First-principles data

tetragonal NaMg₂AlS₄ [I-42m], +2.4% biaxial strain in (100), no Poisson relaxation; GGA-PBEsol; lowest Γ-point phonon frequency excluding acoustic modes (imaginary reported as negative) 111.0 cm^-1; direction-averaged optical dielectric constant 4.102; orientationally averaged refractive index in the long-wavelength limit 2.025
hexagonal ScZn₂ [P6/mmm]; HSE; E_f -0.38 eV/atom
WC-type molybdenum mononitride [P-6m2]; PET-OMat-S (machine-learned potential) (remark: without LO-TO splitting); highest phonon wavenumber at q = 0 (without LO–TO splitting) 425 cm^-1
tetragonal Mg₂PtRhCu₄ [I4/mmm]; PET-OMat-S (machine-learned potential); cell volume per atom 13.8 Å³/atom
trigonal Sn₂GeSi₅ [P3m1], +1.6% biaxial strain in (0001), no Poisson relaxation; HSE; lowest Γ-point phonon frequency excluding acoustic modes (imaginary reported as negative) 51.45 cm^-1
rhombohedral cesium dichloroiodide (CsICl₂) [R-3m]; r2SCAN0; theoretical energy band gap 4.38 eV
cubic aluminum nitride (AlN) [Fm-3m], -0.8% [111] uniaxial strain; MEAM (force field); strain energy 1.059 meV/atom; uniaxial stress (tension positive) -4.969 GPa
tetragonal barium disilicide (BaSi₂) [I4₁/amd]; DFT-LDA; density of states within about 0.2 eV of the Fermi energy 0.322 states/eV per atom
monoclinic Y₂ZnIn₃ [Cm]; GGA-PBEsol; compression modulus 68 GPa
zincblende cobalt mononitride, -4.5% strain along the [110] axis, no transverse cell relaxation; GGA-PBEsol; lowest Γ-point phonon frequency excluding acoustic modes (imaginary reported as negative) 674.8 cm^-1
PbZrP2O8 [P-3m1], on the lattice of BaZrP2O8; HSE (remark: without LO-TO splitting); highest phonon wavenumber at q = 0 (without LO–TO splitting) 1199 cm^-1
monoclinic LaLuY₂O₆ [Pm], +1% [100] uniaxial strain; r²SCAN; longest center-to-vertex distance in the Y coordination polyhedron 2.559 angstrom; mean transverse strain ε_trans -0.252 %
Ca2PdAuP2 [P-6m2]; GGA-PBEsol (remark: without LO-TO splitting); highest phonon wavenumber at q = 0 (without LO–TO splitting) 311 cm^-1
tetragonal Na₄GaI₅ [I4/m]; r²SCAN; theoretical energy band gap 2.98 eV
B20 RuGe [P213]; GGA-PBEsol; lowest Γ-point phonon frequency excluding acoustic modes (imaginary reported as negative) 118.1 cm^-1
cubic K₂NaIrF₆ [Fm-3m]; HSE; E_f -2.45 eV/atom